DFT-r2SCAN run on reduced-density amorphous InGaZnO₄ (ρ = 4.75 g cm⁻³), O atom (bonded to 2 Ga and 1 Zn; 1.80 Å from the defect) at an O vacancy (charge +2; the missing O was bonded to 2 Ga and 2 Zn; nearest metals Ga at 1.7 Å, Zn at 2.1 Å, Ga at 2.5 Å, Zn at 2.7 Å and Ga at 3.1 Å) (remark: not checked against measurements; a learned potential made the glass; includes a lasting rearrangement of the glass; without the cell's charged background, about 0.2 eV higher per unit of positive charge; with the core hole its sign may differ) finished: initial-state O 1s core-level shift (CLS) from the mean O binding energy in the defect-free film = 0.51 eV, initial-state O 1s core-level binding energy shift relative to the same atom in the defect-free structure = 0.04 eV
DFT-HSE06 run on carbon (C) [Fd3̄m], Si-vacancy complex (VC–SiC), charge +1, spin 1/2, about C2h symmetry, nucleus: C with 3 C at 1.51 to 1.53 Å and 1 Si at 2.00 Å, 2.7 Å from the atom with the most spin, mean of 4 alike finished: isotropic ¹³C hyperfine coupling constant = 23.6 MHz, dipolar ¹³C hyperfine coupling constant T (A∥ = a_iso + 2T) = 8.46 MHz, net unpaired spin inside the atomic Voronoi polyhedron = 0.070 electrons, s-orbital spin population in the atom's PAW sphere = 0.005 electrons, site-projected net spin of p character (PAW sphere) = 0.045 electrons
HSE06 ΔSCF on r²SCAN+rVV10 geometries run on bare (1̄11) surface of monoclinic HfO₂, surface Hf atom (bonded to 6 O, and to O of the adsorbate; 1.2 Å below the adsorbate-free surface's top heavy atom) beside reacted tBuOH (split into C4H9O (on Hf) and H (on O)), adsorbate coverage of 0.76 per nm² (remark: its lab check passed, but had no case like this; other products may be lower; less sure for a transition metal in a compound) finished: Hf 4f7/2 chemical shift referenced to the substrate's own Hf 4f7/2 line = -0.38 eV
RPBE//rev-vdW-DF2 run on HfI₄* on Hf/N-terminated HfN(100) (remark: the same calculation in rev-vdW-DF2 missed its lab check on binding energies) finished: Gibbs adsorption energy within the harmonic approximation at 200 °C and 10 Pa = -1.25 eV, Gibbs adsorption energy within the harmonic approximation at 300 °C and 10 Pa = -0.95 eV, Gibbs adsorption energy within the harmonic approximation at 400 °C and 10 Pa = -0.66 eV
optB88-vdW//rev-vdW-DF2 run on SiH₃Br* ⟶ SiH₂Br* + H* on the Si-terminated ZrSi₂(021) surface (c < a < b) (remark: the same calculation in rev-vdW-DF2 missed its lab check) finished: reaction barrier measured from the adsorbed reactant = 0.23 eV, ETS − E(gas-phase reactant) = -0.32 eV
harmonic transition-state theory on RPBE//rev-vdW-DF2 run on decomposition of SiHCl₃* to SiCl₃* + H* over silicon-terminated Mo₃Si(110) with preadsorbed nitrogen (11.8 atoms/nm²), 1.35 nm² surface supercell (remark: the surface itself rearranges; the layer rearranges into a lower form than its reference; the layer rearranges into a higher form than its reference, and a lower one may exist; the layer has a lower arrangement that the search missed; counts from the reactant's rearranged layer; may include a further rebuilding of the surface) finished: log10 of the site-normalized backward rate constant in s⁻¹ at unit coverages, 300 °C = -4.1
DD-PBE0 on HSE06 geometries run on wurtzite GaN [P63mc], Cd on Ga's site next to P on N's site, charge 0, spin 1/2, about Cs symmetry, nucleus: P with 3 Ga at 2.22 to 2.23 Å and 1 Cd at 2.42 Å, part of the defect and with the most spin (remark: the isotropic part lacks core polarization) finished: isotropic ³¹P hyperfine coupling constant = 102 MHz, ³¹P dipolar HFC A_dip (A∥ = A_iso + 2A_dip) = 191 MHz
LAK on r²SCAN geometries run on amorphous InGaO_x (In/Ga = 1/1), Ga atom (bonded to 4 O; to 5 O without the defect; 2.55 Å from the defect) at an O vacancy (charge 0; the missing O was bonded to 1 In and 2 Ga; nearest metals Ga at 1.5 Å, In at 1.6 Å, Ga at 2.6 Å, Ga at 3.3 Å and In at 3.4 Å) (remark: such values missed their lab check; a learned potential made the glass) finished: ⁷¹Ga quadrupole coupling C_Q (eQV_zz/h) = 29.5 MHz
RPBE//rev-vdW-DF2 run on SiBr₃* → SiBr₂* + Br* on the Mo/Si-terminated (110) surface of tetragonal MoSi₂ (remark: not checked against measurements) finished: reaction energy with each species adsorbed separately = -0.30 eV
DFT-r2SCAN run on amorphous In-Ga-Zn-O (In:Ga:Zn = 2:3:1), O atom (bonded to 1 Ga and 2 Zn; 1.84 Å from the defect) at interstitial H (charge -1; as a hydroxyl; nearest metals Ga at 2.3 Å, In at 2.8 Å, In at 2.8 Å, In at 2.9 Å and Ga at 2.9 Å) (remark: such values missed their lab check; a learned potential made the glass; metals trap two of the electrons, and in HSE06 such forms are almost never as stable as charge +1; includes a lasting rearrangement of the glass) finished: ¹⁷O quadrupole coupling constant (C_Q) = 4.95 MHz, quadrupole asymmetry parameter η = 0.66
PBEsol on r²SCAN geometries run on zirconium carbide (ZrC) [Fm3̄m], vacancy-assisted Fe migration, replacing carbon, with a carbon-site vacancy as its partner (remark: not checked against measurements; activation energies built on it missed their lab check) finished: 3D migration barrier = 1.92 eV, E_saddle,max (solute hops) − E_min (solute–vacancy pair) = 0.04 eV
LAK with a full core hole on r²SCAN geometries run on amorphous In-Ga-Zn-O (In:Ga:Zn = 5:1:6), mean spectrum of 8 random O atoms, pristine, quenched model 5, 1 eV broadening, energies calibrated against the measured ZnO peak (remark: such values missed their lab check; a learned potential made the glass) finished: O K-edge onset energy (σ = 0.25 Mb) = 531.47 eV, E_centroid (O K-edge XAS, 528–548 eV) = 538.40 eV, O K-edge XANES peak energy (peak 1 of 2) = 533.9 eV, energy of the 2nd of 2 peaks in the O K-edge XANES = 537.5 eV
PBE0-D3(BJ) on r²SCAN+rVV10 geometries run on a-ZnSnO₃, reaction Sn-O + NH3 → Sn-NH2 + H-O of one molecule with one Sn-O bond, at a representative 2.06 Å Sn–O bond, with the attacked Sn coordinated by 6 O, and the leaving O by 2 Zn and 2 Sn at 91°, 98° and 104° to that bond (remark: the same calculation in r2SCAN+rVV10 missed its lab check on reaction energies; a learned potential made the glass; other bonds change too; the search is unsure in glasses with a metal; the attacked bond doesn't fully break; includes a lasting rearrangement of the glass) finished: energy change on reaction, starting from the free gas and the gas-free glass (negative when favoured) = 1.38 eV
LAK on r²SCAN geometries run on amorphous Ga-Zn oxide (Ga:Zn = 1:5), Zn atom (neighbours O at 1.90, 1.95 and 1.99 Å; nearest metal Zn at 2.82 Å; 2.63 Å from the defect) at interstitial H (charge +1; as a hydroxyl; nearest metals Zn at 2.4 Å, Zn at 2.5 Å, Zn at 2.6 Å, Zn at 2.6 Å and Ga at 2.8 Å) (remark: such values missed their lab check; a learned potential made the glass) finished: ⁶⁷Zn NMR quadrupolar coupling parameter C_Q = 42.7 MHz, quadrupole asymmetry parameter η = 0.42
r²SCAN+rVV10 run on HfO₂ with the monoclinic P21/c structure, Er acceptors on 6.25% of the cation sublattice, O-site vacancies (1.56%) providing charge compensation, on a (001) polar-phase template at +2% epitaxial strain, in its own energetically favored orientation, one Hf₃₀Er₂O₆₃ quasirandom configuration finished: effective coordination of Er atoms = 6.7
PBE0-D3(BJ)/SMD//B3LYP-D4 with no outer waters and a literature proton hydration energy run on acid–base equilibrium [In(C₃H₄N₂)₂(H₂O)₄]³⁺ ⇌ H⁺ + [In(C₃H₄N₂)₂(OH)(H₂O)₃]²⁺ in aqueous medium, ligand, in any protonation state: pyrazole (remark: the same calculation in ωB97M-V/SMD missed its lab check; the method's mean absolute error on like measurements is 4.1 log units) finished: pKa (25 °C) = 1.4
PBEsol on HSE06 geometries run on monoclinic gallium oxide, vacancy–Sn defect pair (VGa–SnGa), charge 0, spin 1, on the Ga site with 4 O at a mean 1.84 Å and the Ga site with 4 O at a mean 1.84 Å, about C2h symmetry, nucleus: Ga with 4 O at 1.83 to 1.88 Å, 3.27 Å from the atom with the most spin, mean of 4 alike finished: e²qQ/h for ⁶⁹Ga = 14.9 MHz, net unpaired spin inside the atomic Voronoi polyhedron = -0.001 electrons
transition-state theory with Eckart tunneling on PBE0-D3(BJ)//ωB97X-D3(BJ) run on gas-phase reaction TaF₅ + CH₃CH₂OH → Ta(CH₃CH₂O)F₄ + HF (remark: the same calculation in ωB97M-V missed its lab check on rates; overstated, as the saddle lies below the reactants) finished: log₁₀ of the second-order rate constant (cm³ molecule⁻¹ s⁻¹) in the infinite-pressure limit at 100 °C = -13.2, log₁₀ of the second-order rate constant (cm³ molecule⁻¹ s⁻¹) in the infinite-pressure limit at 200 °C = -13.5, log₁₀ of the second-order rate constant (cm³ molecule⁻¹ s⁻¹) in the infinite-pressure limit at 300 °C = -13.7, log₁₀ of the second-order rate constant (cm³ molecule⁻¹ s⁻¹) in the infinite-pressure limit at 400 °C = -13.8
r²SCAN+rVV10 run on rock salt-type AlN:Ga,Y (4.17% Ga, 4.17% Y, relative to all cations), relaxed lattice parameters and positions (zero stress), one Al₄₄Ga₂Y₂N₄₈ SQS, no configurational averaging finished: effective coordination of N atoms = 5.9, mean bond length at N sites = 2.038 Å
rev-vdW-DF2 run on the reaction Ti(N(CH3)2)3(Cp)* + H* → Ti(N(CH3)2)2(Cp)* + HN(CH3)2* on Si/Ti-terminated C54-TiSi2(131) (axes a < b < c) (remark: this method missed its lab check; an adsorbate's ring lies on the surface, and has nearly left its metal; only an estimate, as no saddle converged) finished: reaction barrier referenced to the separately adsorbed reactants = 1.01 eV
r²SCAN-D4/SMD//B3LYP-D4 run on H₃O⁺-assisted cleavage of the Si–N bond by H₃PO₄ in water for the Si(CH₃)(NH₂)₂-NHSiH₃ cluster model of SiCN, associative reaction path, 1 M etchant as a preformed complex, 3 added explicit waters (remark: this method missed its lab check) finished: Gibbs free energy of the reactant complex relative to the separated reactants at 25 °C = -43.8 kJ/mol, ΔG of TS1 for Si-O bond formation at 25 °C with respect to the separate reactants = -23.3 kJ/mol, Gibbs free energy of the first intermediate (adduct) relative to the separated reactants at 25 °C = -92.9 kJ/mol, free energy of the hydrogen-transfer transition state TS2 with respect to the isolated reactants at 25 °C = -58.9 kJ/mol, Gibbs energy ΔG of the 2nd intermediate (addition complex) relative to the infinitely separated reactants at 25 °C = -66.4 kJ/mol, free energy of the third transition state (Si-N bond breaking) with respect to the isolated reactants at 25 °C = -49.7 kJ/mol
harmonic transition-state theory on optB88-vdW//rev-vdW-DF2 run on the reaction Cu(CH3C(O)CHC(CH2)O)(P(CH3)3)* → Cu(P(CH3)3)* + CH3C(O)CHC(CH2)O* on Al/Cu-terminated η2-CuAl(001) (axes b < c < a) (remark: the same calculation in rev-vdW-DF2 missed its lab check on barriers) finished: log10 of the site-normalized backward rate constant in s⁻¹ at unit coverages, 300 °C = 8.2
rev-vdW-DF2 run on clean Ta-terminated θ-TaN(0001), ordered monolayer of the thiol C10H5F17S (R-SH → RS* + ½ H2, R = 1H,1H,2H,2H-perfluorodecyl), 3.84 × 10¹⁴ molecules/cm², 2 per cell finished: count of tail torsion angles in the gauche state = 1 per cell, average number of bonds to the surface = 3 per molecule, mean d(S_mol–Ta_surf) = 2.54 Å
rev-vdW-DF2 run on the reaction AlH(Cp)* → Al(Cp)* + H* on Al-terminated Ni2Al3(10-11) finished: length of the breaking Al-H bond in the transition state = 2.69 Å, imaginary frequency of the transition state (magnitude, rigid slab) = 43 cm^-1, net Bader charge of the adsorbate at the transition state = -0.74 e, change in forward activation energy on including zero-point energy = 0.04 eV
DFT-HSE06 run on rhombohedral perovskite lanthanum aluminate, La monovacancy (VLa), spin magnetic moments of 4 and 3 μB in charge states +1 and 0, respectively (remark: the spin is unsure) finished: generalised configuration coordinate offset ΔQ between the +1 and 0 charge states = 3.06 amu^½ Å, maximum atomic displacement between charge states +1 and 0 = 0.22 Å
PBEsol on rescaled r²SCAN geometries run on iridium monosilicide (IrSi) [Pnma], V_Si–I complex, I with 6 Ir and 4 Si neighbors (remark: not checked against measurements; the lowest interstitial has a host atom off its site, which may take a high barrier to reach; the small cell strains the interstitial, raising its energy) finished: binding energy of interstitial iodine to the vacancy excluding ZPE (positive for attraction) = 5.46 eV, Eb(I–vacancy) for interstitial I (positive = bound, incl. r²SCAN ZPE) = 5.46 eV
ωB97X-D3(BJ) run on protolysis transition state (SnCl₄ + HN(CH₃)₂ → Sn(N(CH₃)₂)Cl₃ + HCl, gas phase), on the singlet potential energy surface finished: length of the forming H–Cl bond = 1.42 Å, Mayer bond order between the bond-forming H and Cl atoms = 0.76
ωB97X-D3(BJ) run on the reactant complex of the gas-phase ligand exchange Sn(C2H5)2(CH3)2 + Zn(C2H5)2 → Sn(C2H5)3(CH3) + Zn(C2H5)(CH3), singlet finished: entropy with respect to the infinitely separated reactants (298 K, 1 bar) = -183.8 J/(mol K), net Hirshfeld charge on the first reactant moiety = 0.01 e
DFT-r2SCAN run on germanium (Ge), S on a lattice site (SGe), at the measured lattice, charge 0, C3v symmetry, atom: the defect's S, with 3 Ge as neighbours (remark: the structure may be metastable in r2SCAN; may depend on the cell's size and k-points) finished: Einstein wavenumber ν̃_E in the stiffest direction with the remaining atoms held fixed = 268 cm^-1, middle principal Einstein frequency of the atom with the rest of the lattice held fixed = 267 cm^-1, ν̃_E (softest axis, all other atoms fixed) = 100 cm^-1
DFT-r2SCAN run on missing N atom near the interface of a Si₂N₂O film on Si(001), d = 2.4 Å from interface 1 into a-Si₂N₂O, local coordination 3 × Si (remark: one site in one model; the defect moves or rebonds away from this site; the same calculation in HSE06 missed its lab check) finished: effective U for charge state 0 = -0.74 eV
LAK on r²SCAN+rVV10 geometries run on HfS₂ (P-3m1) with 2.08% of the Hf sites occupied by Ta (3.1×10²⁰ cm⁻³), neutral dopants periodically arranged in the layered bulk, cell fixed to the undoped r2SCAN+rVV10 one, spin-orbit interaction omitted (remark: not checked against measurements; its carriers are neither clearly free nor bound) finished: theoretical mean in-gap impurity-band position ⟨EIB⟩ − E_VBM (majority spin) = 1.47 eV, theoretical minimum energy E_min of the impurity-derived majority-spin gap states (vs. VBM) = 1.41 eV, theoretical highest energy of the dopant-induced gap band in the majority spin channel with respect to the VBM = 1.62 eV, majority-spin in-gap impurity band (IB) filling factor = 73 %, dopant (Ta) contribution to the spin-majority defect band in the gap = 40 %, fraction of the majority-spin in-gap impurity band localized on the nearest neighbors of Ta = 12 %
r²SCAN on HSE06 geometries run on zinc oxide (ZnO), Pt replacing Zn (PtZn), charge -1, spin 1/2, about Cs symmetry, nucleus: Pt with 3 O at 2.04 to 2.29 Å and 2 Zn at 2.67 to 2.68 Å, part of the defect and with the most spin (remark: transition-metal guests' couplings missed their lab check; the orbital term is left out, and may be large; in a test radical the isotropic part was over 25% off the all-electron value) finished: ¹⁹⁵Pt dipolar hyperfine constant A_dip (A∥ = A_iso + 2A_dip) = -149 MHz